Formula	Space group	Case	Theory	Remark	Result
hexagonal BN	-	Ti_B	HSE06 hybrid DFT	this method missed its lab check	highest stable charge 1 e; lowest stable charge -1 e
Tl₃Lu	No. 221	DFT-r2SCAN optimised crystal structure	LAK + Boltzmann transport with a constant mean free path	not checked against measurements	transverse orbital magnetoresistance Δρ/ρ (averaged over three axes, with field times mean free path at 100 T nm) 3.2 %; transverse orbital magnetoresistance Δρ/ρ (averaged over three axes, with field times mean free path at 1000 T nm) 59 %; longitudinal orbital magnetoresistance Δρ/ρ (averaged over three axes, with field times mean free path at 100 T nm) 1.8 %; longitudinal orbital magnetoresistance Δρ/ρ (averaged over three axes, with field times mean free path at 1000 T nm) 31 %
the reaction Ru(CH2CHCHCH)(PhEt)* → Ru(PhEt)* + CH2CHCHCH* on Ru(0001)	-	PhEt: ethylbenzene	harmonic transition-state theory on r2SCAN+rVV10//rev-vdW-DF2	the same calculation in rev-vdW-DF2 missed its lab check on barriers	log10 of the forward rate constant in s⁻¹ (200 °C) 11.3; log10 of the forward rate constant in s⁻¹ (300 °C) 11.6; log10 of the forward rate constant in s⁻¹ (400 °C) 11.8; log10 of the backward rate constant in s⁻¹ (300 °C, per site at unit coverages) 7.7
Hf₀.₅Zr₀.₅O₂:Si (Pca2₁, Si on 3.12% of cation sites)	-	cell relaxed to zero stress, single Zr₁₆Hf₁₅SiO₆₄ SQS, all units switched together via the tetragonal structure	DFT-LDA	the same calculation in r2SCAN+rVV10 missed its lab check; real films switch at far lower fields	intrinsic coercive field from the path's steepest slope (forward) 11.0 MV/cm; intrinsic coercive field from the path's steepest slope (backward) 10.3 MV/cm
gas-phase electron-impact dissociative ionization e + SiFCl₂I → SiCl₂I⁺ + F + 2e	-	-	ωB97M-V//ωB97X-D3(BJ)	not checked against measurements	thermochemical threshold energy at 0 K 14.01 eV
InGaZnO4 (R3m) with Be on 25% of the Zn sites (3.1×10²¹ cm⁻³)	-	crystal with Ga and Zn in separate layers, periodic array of neutral dopants, at the undoped r2SCAN lattice, no spin-orbit coupling	TASK on r2SCAN geometries	not checked against measurements	number of free carriers per dopant in the host's bands 0.00
substrate-free Hf₀.₅Zr₀.₅O₂ film with a thickness of 6 cation layers, cut parallel to the (111) plane of the polar Pca21 crystal	-	polarization along the c axis, alternating Hf/Zr layers, bare surfaces	r2SCAN+rVV10	not checked against measurements; the k-mesh can miss a band edge	electron affinity (from the bulk band edge, polarization's positive face) 1.60 eV; electron affinity (from the bulk band edge, polarization's negative face) 3.90 eV
amorphous In-Ga-Zn oxide (In:Ga:Zn = 1:3:6)	-	O atom (bonded to 1 Ga and 2 Zn; to 1 Ga and 3 Zn without the defect; 2.89 Å from the defect) at interstitial H (charge -1; as a hydroxyl; nearest metals Zn at 2.3 Å, Zn at 2.4 Å, Ga at 2.4 Å, Zn at 2.7 Å and Zn at 2.9 Å)	r2SCAN meta-GGA	such values missed their lab check; a learned potential made the glass; metals trap two of the electrons, and in HSE06 such forms are almost never as stable as charge +1; the sign means little, as η is near 1	quadrupole coupling C_Q of ¹⁷O -3.25 MHz; field-gradient asymmetry η 0.98
GaSb-I	-	Fᵢ	r2SCAN+rVV10 with HSE06 band edges	a lower state may be missing	highest stable charge 1 e; lowest stable charge -1 e
2H-AlN	-	Oᵢ, charge 0, atom: O with 1 N at 1.47 Å and 2 Al at 1.73 to 1.83 Å, part of the defect	r2SCAN meta-GGA	-	Bader charge of O (ground state) -1.13 e
5-atom Sn cluster on bare β-Mo₂N(001)	-	lowest-energy geometry found, no chemical reaction with the support	r2SCAN+rVV10	this method missed its lab check; the slab's magnetism may be an artefact	binding energy per atom against isolated adatoms (positive if bound) -0.13 eV; energy to detach one atom as an isolated adatom -0.08 eV; binding energy per atom against free atoms (positive if bound) 4.37 eV; energy to split into adsorbed clusters of 3 and 2 atoms 0.49 eV
(2×1) Si(001) with H termination everywhere else	-	band of the Ge-H stretch of GeH bonded to Ge and two Si (one mode per cell) at the reacting site after the step SiH4(g) → SiH3* + H* (at the two atoms of one dimer (bare Ge and bare Ge)), 2.4 nm² surface cell	r2SCAN+rVV10	the product may have lower forms	mean length of the stretching bonds 1.541 Å; Cartesian force constant between the bond's two atoms (along the bond) 15.0 eV/Å²
gaseous AlOI	-	name: iodooxoaluminium	binary-encounter-Bethe (BEB) theory on Hartree-Fock orbitals with an ωB97M-V threshold	not checked against measurements	electron-impact ionization rate coefficient (Maxwellian electrons, kT = 2 eV) 3.3e-16 m³/s; electron-impact ionization rate coefficient (Maxwellian electrons, kT = 3 eV) 2.6e-15 m³/s; electron-impact ionization rate coefficient (Maxwellian electrons, kT = 5 eV) 1.6e-14 m³/s; electron-impact ionization rate coefficient (Maxwellian electrons, kT = 10 eV) 7.5e-14 m³/s
anatase (TiO₂)_8 containing 5 substitutional Ge at Ti positions	-	SG P2, 1 SQS cell, unstressed, ideal-anatase axes a ≤ b	DFT-LDA	the same calculation in PBEsol on the r2SCAN+rVV10 structure missed its lab check	optical permittivity along a 4.86; optical permittivity along b 4.86; optical permittivity along c 4.95
amorphous SiCN:H with a hydrogen content of 21 at.% (simulation cell Si₄₆N₃₂C₂₆H₂₈)	-	reaction Si-C + HF → Si-F + H-C of one molecule with one Si-C bond, at one 2.03 Å Si–C bond selected for a low transition-state energy, attacked Si coordinated by 2 N and 2 C, leaving C by 4 Si at 112°, 121° and 131° to that bond	r2SCAN on r2SCAN+rVV10 geometries	barely checked against measurements; the glass is a bond-switching model; this glass's gap and easiest reactions may be those of defects; probably about 0.2 eV too low, to judge by coupled cluster on molecules	transition-state energy (relative to the free gas and the empty glass) 0.34 eV; activation barrier (from the molecule's lowest state beside the bond) 0.29 eV
[MoO(OH)₄]⁻ + HF = [MoOF(OH)₃]⁻ + H₂O (aqueous)	-	-	ωB97M-V/C-PCM//B3LYP-D4 with no outer waters	not checked against measurements, and ωB97M-V/SMD's mean absolute error on binding constants is 8.1 log units	log10 of the equilibrium constant at 25 °C 8.4